Computed values

formula; symmetry; functional; result
tetragonal Ba2AuAl4Si3; No. 115; DFT (r2SCAN); "unscreened intraband plasma energy 3.52 eV; lowest unscreened intraband plasma energy over electric-field directions 1.41 eV; lowest volume plasmon energy Ep 12.58 eV; Q_LSP (−ε′/ε″) at 633 nm 0.03; total solar absorptance of an opaque surface 41 %; visible light transmittance of a 10 nm film 23 %"
orthorhombic Ti2RuPt; No. 63; DFT (r2SCAN); "unscreened intraband plasma energy 3.69 eV; lowest unscreened intraband plasma energy over electric-field directions 3.06 eV; lowest volume plasmon energy Ep 12.99 eV; total solar absorptance of an opaque surface 43 %; visible light transmittance of a 10 nm film 19 %; spectral extent of optical hyperbolicity 0.00 eV"
rhombohedral Na6PtGe2; No. 166; DFT (r2SCAN); "unscreened intraband plasma energy 2.28 eV; lowest unscreened intraband plasma energy over electric-field directions 1.35 eV; lowest volume plasmon energy Ep 7.58 eV; Q_LSP (−ε′/ε″) at 633 nm 0.75; total solar absorptance of an opaque surface 58 %; visible light transmittance of a 10 nm film 68 %"
tetragonal CrBe12; No. 139; DFT (r2SCAN); "unscreened intraband plasma energy 4.41 eV; lowest unscreened intraband plasma energy over electric-field directions 3.89 eV; lowest volume plasmon energy Ep 19.86 eV; total solar absorptance of an opaque surface 46 %; visible light transmittance of a 10 nm film 27 %; spectral extent of optical hyperbolicity 0.00 eV"
tetragonal La2YMgO; No. 123; r²SCAN+rVV10; "unscreened intraband plasma energy 3.99 eV; lowest volume plasmon energy Ep 7.88 eV; Q_LSP (−ε′/ε″) at 633 nm 0.34; total solar absorptance of an opaque surface 40 %; visible light transmittance of a 10 nm film 27 %; spectral extent of optical hyperbolicity 0.00 eV"
trigonal PdAu2Te6; No. 162; r²SCAN+rVV10; "unscreened intraband plasma energy 6.36 eV; lowest unscreened intraband plasma energy over electric-field directions 6.07 eV; lowest volume plasmon energy Ep 16.58 eV; Q_LSP (−ε′/ε″) at 633 nm 1.8; total solar absorptance of an opaque surface 18 %; visible light transmittance of a 10 nm film 25 %"
tetragonal La2RuIr3Ga4; No. 115; DFT (r2SCAN); "unscreened intraband plasma energy 3.33 eV; lowest unscreened intraband plasma energy over electric-field directions 2.59 eV; lowest volume plasmon energy Ep 13.55 eV; Q_LSP (−ε′/ε″) at 633 nm 0.04; total solar absorptance of an opaque surface 42 %; visible light transmittance of a 10 nm film 19 %"
hexagonal ZrFe3Ge2; No. 194; DFT (r2SCAN); "unscreened intraband plasma energy 3.36 eV; lowest unscreened intraband plasma energy over electric-field directions 2.91 eV; lowest volume plasmon energy Ep 17.97 eV; Q_LSP (−ε′/ε″) at 633 nm 0.23; total solar absorptance of an opaque surface 43 %; visible light transmittance of a 10 nm film 26 %"
hexagonal Hf4GaC3; No. 194; DFT (r2SCAN); "unscreened intraband plasma energy 3.46 eV; lowest unscreened intraband plasma energy over electric-field directions 1.69 eV; lowest volume plasmon energy Ep 20.44 eV; total solar absorptance of an opaque surface 49 %; visible light transmittance of a 10 nm film 26 %; spectral extent of optical hyperbolicity 0.00 eV"
orthorhombic ErCoSi2; No. 63; DFT (r2SCAN); "unscreened intraband plasma energy 4.83 eV; lowest unscreened intraband plasma energy over electric-field directions 2.81 eV; lowest volume plasmon energy Ep 17.66 eV; total solar absorptance of an opaque surface 46 %; visible light transmittance of a 10 nm film 38 %; spectral extent of optical hyperbolicity 0.00 eV"
cubic ScRh2Al; No. 225; DFT (r2SCAN); "unscreened intraband plasma energy 2.80 eV; lowest volume plasmon energy Ep 15.64 eV; Q_LSP (−ε′/ε″) at 633 nm 0.38; total solar absorptance of an opaque surface 44 %; visible light transmittance of a 10 nm film 41 %; average interband contribution to Im(ε) in the 800–2500 nm range 44"
tetragonal MnAu3; No. 123; DFT (r2SCAN); "unscreened intraband plasma energy 5.95 eV; lowest unscreened intraband plasma energy over electric-field directions 5.53 eV; Q_LSP (−ε′/ε″) at 633 nm 0.55; total solar absorptance of an opaque surface 32 %; visible light transmittance of a 10 nm film 29 %; spectral extent of optical hyperbolicity 0.00 eV"
monoclinic YMgAg6; No. 12; DFT (r2SCAN); "unscreened intraband plasma energy 5.22 eV; lowest unscreened intraband plasma energy over electric-field directions 4.67 eV; lowest volume plasmon energy Ep 8.92 eV; Q_LSP (−ε′/ε″) at 633 nm 0.69; total solar absorptance of an opaque surface 30 %; visible light transmittance of a 10 nm film 30 %"
hexagonal Sc6PtSe2; No. 189; DFT (r2SCAN); "unscreened intraband plasma energy 2.24 eV; lowest unscreened intraband plasma energy over electric-field directions 1.35 eV; lowest volume plasmon energy Ep 9.99 eV; Q_LSP (−ε′/ε″) at 633 nm 0.29; total solar absorptance of an opaque surface 45 %; visible light transmittance of a 10 nm film 35 %"
orthorhombic BaAg4Ge2; No. 65; DFT (r2SCAN); "unscreened intraband plasma energy 5.16 eV; lowest unscreened intraband plasma energy over electric-field directions 4.57 eV; lowest volume plasmon energy Ep 10.64 eV; Q_LSP (−ε′/ε″) at 633 nm 0.25; total solar absorptance of an opaque surface 40 %; visible light transmittance of a 10 nm film 37 %"
Mn5Si3-type Zr5Si3; P63/mcm; DFT (r2SCAN); "unscreened intraband plasma energy 2.82 eV; lowest unscreened intraband plasma energy over electric-field directions 2.43 eV; lowest volume plasmon energy Ep 17.41 eV; total solar absorptance of an opaque surface 47 %; visible light transmittance of a 10 nm film 23 %; spectral extent of optical hyperbolicity 0.00 eV"
orthorhombic Ca3AgAu2; No. 65; DFT (r2SCAN); "unscreened intraband plasma energy 6.28 eV; lowest unscreened intraband plasma energy over electric-field directions 6.17 eV; lowest volume plasmon energy Ep 10.56 eV; Q_LSP (−ε′/ε″) at 633 nm 0.72; total solar absorptance of an opaque surface 31 %; visible light transmittance of a 10 nm film 48 %"
cubic Y4Rh7Bi6; No. 229; DFT (r2SCAN); "unscreened intraband plasma energy 2.71 eV; lowest volume plasmon energy Ep 14.33 eV; total solar absorptance of an opaque surface 46 %; visible light transmittance of a 10 nm film 27 %; average interband contribution to Im(ε) in the 800–2500 nm range 35"
orthorhombic SrAu5In2; No. 71; DFT (r2SCAN); "unscreened intraband plasma energy 5.32 eV; lowest unscreened intraband plasma energy over electric-field directions 4.84 eV; lowest volume plasmon energy Ep 9.56 eV; Q_LSP (−ε′/ε″) at 633 nm 0.74; total solar absorptance of an opaque surface 28 %; visible light transmittance of a 10 nm film 26 %"
monoclinic In5Ga2Sn4; No. 12; DFT (r2SCAN); "unscreened intraband plasma energy 6.80 eV; lowest unscreened intraband plasma energy over electric-field directions 6.60 eV; lowest volume plasmon energy Ep 12.34 eV; Q_LSP (−ε′/ε″) at 633 nm 1.6; total solar absorptance of an opaque surface 14 %; visible light transmittance of a 10 nm film 12 %"
monoclinic Ca4Rh3C5; No. 12; DFT (r2SCAN); "unscreened intraband plasma energy 2.22 eV; lowest unscreened intraband plasma energy over electric-field directions 0.41 eV; lowest volume plasmon energy Ep 11.93 eV; total solar absorptance of an opaque surface 58 %; visible light transmittance of a 10 nm film 47 %; spectral extent of optical hyperbolicity 0.22 eV"
orthorhombic La2PtGa3; No. 25; DFT (r2SCAN); "unscreened intraband plasma energy 3.02 eV; lowest unscreened intraband plasma energy over electric-field directions 2.61 eV; lowest volume plasmon energy Ep 13.01 eV; Q_LSP (−ε′/ε″) at 633 nm 0.03; total solar absorptance of an opaque surface 45 %; visible light transmittance of a 10 nm film 37 %"
tetragonal Ba2Ag4InGe3; No. 115; DFT (r2SCAN); "unscreened intraband plasma energy 4.44 eV; lowest unscreened intraband plasma energy over electric-field directions 3.62 eV; lowest volume plasmon energy Ep 11.26 eV; Q_LSP (−ε′/ε″) at 633 nm 0.69; total solar absorptance of an opaque surface 39 %; visible light transmittance of a 10 nm film 48 %"
cubic TiTaWRh; No. 216; DFT (r2SCAN); "unscreened intraband plasma energy 3.21 eV; lowest volume plasmon energy Ep 16.17 eV; total solar absorptance of an opaque surface 36 %; visible light transmittance of a 10 nm film 8 %; average interband contribution to Im(ε) in the 800–2500 nm range 54"
tetragonal Y2PtCu3Al4; No. 115; DFT (r2SCAN); "unscreened intraband plasma energy 5.27 eV; lowest unscreened intraband plasma energy over electric-field directions 4.27 eV; lowest volume plasmon energy Ep 14.32 eV; Q_LSP (−ε′/ε″) at 633 nm 0.97; total solar absorptance of an opaque surface 34 %; visible light transmittance of a 10 nm film 45 %"
orthorhombic Ba3Ag2Sn9; No. 71; DFT (r2SCAN); "unscreened intraband plasma energy 3.46 eV; lowest unscreened intraband plasma energy over electric-field directions 2.59 eV; lowest volume plasmon energy Ep 11.18 eV; Q_LSP (−ε′/ε″) at 633 nm 0.04; total solar absorptance of an opaque surface 39 %; visible light transmittance of a 10 nm film 20 %"
orthorhombic ZrZn4; No. 74; DFT (r2SCAN); "unscreened intraband plasma energy 3.94 eV; lowest unscreened intraband plasma energy over electric-field directions 3.70 eV; lowest volume plasmon energy Ep 14.35 eV; Q_LSP (−ε′/ε″) at 633 nm 0.14; total solar absorptance of an opaque surface 43 %; visible light transmittance of a 10 nm film 26 %"
tetragonal Ca4Au2N; No. 139; DFT (r2SCAN); "unscreened intraband plasma energy 2.90 eV; lowest unscreened intraband plasma energy over electric-field directions 2.53 eV; lowest volume plasmon energy Ep 2.72 eV; width of the transparency window above the plasmon 0.00 eV; Q_LSP (−ε′/ε″) at 633 nm 0.07; total solar absorptance of an opaque surface 51 %"
orthorhombic Mg5HfRh6; No. 65; DFT (r2SCAN); "unscreened intraband plasma energy 5.44 eV; lowest unscreened intraband plasma energy over electric-field directions 5.23 eV; lowest volume plasmon energy Ep 14.93 eV; Q_LSP (−ε′/ε″) at 633 nm 0.21; total solar absorptance of an opaque surface 37 %; visible light transmittance of a 10 nm film 29 %"
orthorhombic Ba2Au3Al; No. 25; DFT (r2SCAN); "unscreened intraband plasma energy 3.86 eV; lowest unscreened intraband plasma energy over electric-field directions 3.23 eV; lowest volume plasmon energy Ep 7.67 eV; Q_LSP (−ε′/ε″) at 633 nm 0.54; total solar absorptance of an opaque surface 42 %; visible light transmittance of a 10 nm film 45 %"
monoclinic Y6SbSe5; No. 12; r²SCAN+rVV10; "unscreened intraband plasma energy 4.39 eV; lowest unscreened intraband plasma energy over electric-field directions 3.97 eV; lowest volume plasmon energy Ep 2.19 eV; width of the transparency window above the plasmon 0.00 eV; Q_LSP (−ε′/ε″) at 633 nm 1.0; total solar absorptance of an opaque surface 41 %"
tetragonal ScPtAu2; No. 99; DFT (r2SCAN); "unscreened intraband plasma energy 5.06 eV; lowest unscreened intraband plasma energy over electric-field directions 4.32 eV; lowest volume plasmon energy Ep 10.29 eV; onset of interband transitions 0.56 eV; total solar absorptance of an opaque surface 50 %; visible light transmittance of a 10 nm film 20 %"